Calculated properties

thermal ALD of Rh on Rh(111) from [RhCl(CO)2]2, then chd (doses: 10 Pa for 2 s then 100 Pa for 10 s, with 5 s purges, chd: 1,3-cyclohexadiene) was studied in a mean-field microkinetic model on rev-vdW-DF2 (worse than guessing on published processes) (remark: this model missed its lab check; the model has no sink for the precursor's carbon, so any that stays limits growth; self-limited growth), where its net Rh growth per cycle at 100 °C equals 0.18 atoms/nm².